Simulation summary

crystal & space group & functional & remark & magnetization M [μB/atom] \\
\hline
K2BaSnSe4 & I-42m & DFT (r2SCAN) & - & 0.00 \\
Rb2Se2 & P-62m & r2SCAN+rVV10 & - & 0.00 \\
MgMn$_2$Sb$_2$ & P4$_2$/nmc & r2SCAN+rVV10 & - & 0.00 \\
SnReF$_6$ & R-3 & DFT (r2SCAN) & - & 0.00 \\
strontium monoaluminate (SrAl$_2$O$_4$) & I-4 & DFT (r2SCAN) & - & 0.00 \\
strontium chromite (SrCrO$_3$) & P1 & r2SCAN+U & - & 0.00 \\
NiFeO$_3$ & P-1 & r2SCAN+U & - & 0.00 \\
Ba6Hf4O13(OH)2 & P1 & hybrid DFT (HSE06) & - & 0.00 \\
InNi4Tm & F-43m & DFT (PBE) & 4f moments left out & 0.00 \\
Zr5Zn3 & P63/mcm & DFT (r2SCAN) & - & 0.00 \\
InCrF6 & Imma & r2SCAN+U & - & 0.00 \\
Na2CrOsO6 & Fm-3m & DFT (r2SCAN) & - & 0.19 \\